| Compound | Space group | System | Functional | Volume in RPBE [Å³ per atom] | Formation energy in RPBE [eV per atom] |
|---|---|---|---|---|---|
| WCoP | Pnma | compare: mixture | RPBE | 12.40 | -0.388 |
| La3Mg3Ni2Au | P-62m | compare: mixture | RPBE | 24.25 | -0.406 |
| LaNiIn | P-62m | compare: structure | RPBE | 23.49 | -0.462 |
| KVO3·H2O | Pna21 | compare: mixture | RPBE | 14.60 | -1.743 |